First-principles data

With GGA-PBEsol, we obtain for a neutral Sr vacancy in SrCd in Pm-3m (32-atom cell) an average displacement of first-nearest-neighbor atoms away from the defect site of -0.018 Å and a largest host-atom relaxation distance of 0.059 Å.
With PBE+D3(BJ), we obtain for a neutral Se-site vacancy in trigonal ordered InTe0.25Se0.25S0.5 in P3m1 (periodic cell with 32 atoms) an average displacement of first-nearest-neighbor atoms away from the defect site of -0.258 Å and a largest host-atom relaxation distance of 0.262 Å.
Calculations on a neutral Pd vacancy (4-fold site) in Pd6GeSi2 in P31m (27-atom cell) with r²SCAN yield an average displacement of first-nearest-neighbor atoms away from the defect site of -0.074 Å and a largest host-atom relaxation distance of 0.340 Å.
Calculations on a neutral Ta antisite on the Zr site in tetragonal TaZrCu in I4mm (periodic cell with 27 atoms) with GGA-PBEsol yield an average displacement of first-nearest-neighbor atoms away from the defect site of -0.031 Å and a largest host-atom relaxation distance of 0.079 Å.